Computed values

* W (110), bare, inhibitor layer of methanethiol (bound by MeSH → CH3S* + ½ H2), 1.48 nm² surface unit cell, packing density 0.7 molecules/nm²: r2SCAN+rVV10 (remark: its electronic state is in doubt) average S-W distance in the surface bonds 2.43 angstrom, mean charge of a molecule's largest adsorbed fragment from Bader analysis -0.59 e, Δμ per cell vs. the uninhibited surface (positive for positive end outward) 0.47 e Å